Cu5 Ta1 (P-62m) by hybrid DFT (HSE06) → calculated band gap 0.0 eV
Hf2 In3 Zr1 (Cmmm) by DFT (r2SCAN) → lattice parameter a 4.406 angstrom, b-axis lattice constant 13.23 angstrom, c 4.436 angstrom, volumetric mass density 10.18 g/cm^3, average nearest-neighbor distance 3.108 angstrom
F6 Sc1 Tl1 (R-3), at 5 GPa by hybrid DFT (HSE06) → mean atomic volume 13 A^3/atom
ordered InAs0.2Sb0.8 (I-4) by SevenNet-0 (machine-learned potential) → ΔEf -0.1 eV atom⁻¹
Lu2 Se3 (P-3m1) by DFT (r2SCAN) → volumetric mass density 6.948 g/cm^3, average nearest-neighbor distance 2.748 angstrom, lattice parameter a 4.037 angstrom, c 9.935 angstrom, shortest distance between lutetium and a neighbouring atom 2.691 angstrom
Nb1 W1 (Fd-3m), -3% uniaxial strain along [001] by DFT (r2SCAN) → mean atomic volume 17 A^3/atom
Pd1 Ta3 (Cmmm) by DFT (LDA) (remark: without LO-TO splitting) → highest optical phonon frequency at Γ 192 1/cm
Ba2 Ca2 Cl1 Sb1 Te2 (I4/mmm) by mBEEF → ΔEf -1.8 eV atom⁻¹
Br1 Ca1 In1 O2 (C2/m) by MN15-L (remark: doubtful) → hole effective mass (harmonic mean over directions) 2.613 m0
Cd5 Mg1 S4 Te2 (P3m1) by DFT (PBEsol) → ΔEf -0.6 eV atom⁻¹
Cu2 S3 Si1 (Cmc21) by DFT (r2SCAN) → lowest zone-centre optic mode frequency (negative when imaginary) 68.88 1/cm, κl,avg (300 K) 6.002 W/(m·K), average κL at 300 K (isotopically pure) 6.030 W/(m·K) [experiment: thermal conductivity 2.3 W/(m K) (high-temperature form, 300 K)]
Co3 Ga3 Mn3 Nb1 Ta2 (Imm2) by DFT (LDA) → mean density of states in a window of roughly ±0.4 eV centred on EF 0.577 states/eV per atom